{"compound": "In2VTe4", "space_group": "P-3m1", "method": "r2SCAN+rVV10", "square root of the per-axis mean-square displacement (MSD) of In at 298 K [Å]": 0.129, "square root of the per-axis mean-square displacement (MSD) of V at 298 K [Å]": 0.109, "square root of the per-axis mean-square displacement (MSD) of Te at 298 K [Å]": 0.119}
{"compound": "La15GdO24", "space_group": "C2", "method": "HSE06", "high-frequency relative permittivity": 3.73, "refractive index (RI)": 1.93, "linear birefringence": 0.001, "reflectance in the transparent region below the gap": 0.101, "αel [Å³ per formula unit]": 83.0}